Calculations on Ca3RhCu in Pmmn with GGA-PBEsol yield a volume of 24.4 Å³ per atom.
Calculations on Sn substituting for Al (site 1 of 2) in GaAl3As4 in I-42m (1 in 15) with r²SCAN (remark: doubtful) yield a substitution energy of 2.15 eV.
With LDA, we obtain for Fe₄NiAl₃ in Cmmm (remark: doubtful) a volume of 10.8 Å³ per atom.
Calculations on Ru_Rh in Ti₂Rh in I4/mmm (substituted fraction x = 1/9) with GGA-PBEsol (remark: doubtful) yield a substitution energy of 0.26 eV.
Experiment gives NpN (Fm-3m) a saturation moment per atom of 0.7 μB (NaCl type, extrapolated to 0 K). Calculations on NpN (neptunium nitride) in Fm3̄m with HISS (remark: doubtful: the cells may be in different spin or electronic states, so their differences needn't come from the stated change) yield a net magnetic moment of 1.64 μB per atom.
With HSE, we obtain for Ti_P in SrSnP₂O₈ in C2/m (substituted fraction x = 1/6) a lattice constant a of 8.319 Å, a lattice constant b of 5.346 Å, a lattice constant c of 7.488 Å, a mean distance from the doped site to its 4 nearest neighbours of 1.805 Å and a change in volume per atom of 2.744 %.
Calculations on InHBr in C2/m with HSE yield a calculated widest gap near the Fermi level of 2.541 eV and a calculated gap between filled and empty levels of 2.541 eV.
Calculations on FeCoPd₂Mn₂Ni₂ in P2/m with PET-OMat-S (machine-learned potential) yield a shear modulus (Hill average) of 58.22 GPa, a Young's modulus (Hill average) of 134.4 GPa, a highest zone-centre vibration of the computed cell of 286.1 cm⁻¹, an energy of mixing from CoPdMnNi and FePdMnNi in the R-3m structure of -4.733 meV/atom, a Poisson's ratio (Hill average) of 0.154 and a longitudinal speed of sound in a polycrystal of 3.950 km/s.